DFT results

harmonic transition-state theory on rev-vdW-DF2 gives the reaction cyclo[C(C)CHCHCHCH]* → cyclo[C(C)CCHCHCH]* + H* on Rh(211) (remark: this method missed its lab check on barriers) a 200 °C forward rate constant, log10(k/s⁻¹) of 5.4, a 300 °C forward rate constant, log10(k/s⁻¹) of 6.7, a 400 °C forward rate constant, log10(k/s⁻¹) of 7.7 and a log10 kb (s⁻¹ per site, unit coverages) at 300 °C of 7.7.
harmonic transition-state theory on r2SCAN+rVV10//rev-vdW-DF2 predicts that the bond scission of adsorbed BH₂Cl that gives BHCl* and H* on ruthenium (0001) (remark: the same calculation in rev-vdW-DF2 missed its lab check on barriers) has a 200 °C forward rate constant, log10(k/s⁻¹) of 12.3, a 300 °C forward rate constant, log10(k/s⁻¹) of 12.6, a 400 °C forward rate constant, log10(k/s⁻¹) of 12.7, a log10 kb (s⁻¹ per site, unit coverages) at 300 °C of 11.7 and a common logarithm of the reaction probability per molecule striking the surface from the gas at 300 °C of 0.0.
harmonic transition-state theory on rev-vdW-DF2 gives the reaction CH3NH* → CH3* + NH* on Mo(110) (remark: this method missed its lab check on barriers) a 200 °C forward rate constant, log10(k/s⁻¹) of 1.1, a 300 °C forward rate constant, log10(k/s⁻¹) of 3.2, a 400 °C forward rate constant, log10(k/s⁻¹) of 4.7 and a log10 kb (s⁻¹ per site, unit coverages) at 300 °C of -9.3.
harmonic transition-state theory on rev-vdW-DF2 predicts that CCCC* dissociation to 2 C2* on Ir(111) (remark: this method missed its lab check on barriers) has a 200 °C forward rate constant, log10(k/s⁻¹) of -0.6, a 300 °C forward rate constant, log10(k/s⁻¹) of 1.9, a 400 °C forward rate constant, log10(k/s⁻¹) of 3.6 and a log10 kb (s⁻¹ per site, unit coverages) at 300 °C of 1.8.
harmonic transition-state theory on optB88-vdW//rev-vdW-DF2 gives the surface reaction CH₂(ads) → CH(ads) + H(ads) on C49-TiSi₂(021) with Si termination (lattice parameters a < c < b) (remark: the same calculation in rev-vdW-DF2 missed its lab check on barriers) a 200 °C forward rate constant, log10(k/s⁻¹) of 5.4, a 300 °C forward rate constant, log10(k/s⁻¹) of 6.7, a 400 °C forward rate constant, log10(k/s⁻¹) of 7.7 and a log10 kb (s⁻¹ per site, unit coverages) at 300 °C of 3.4.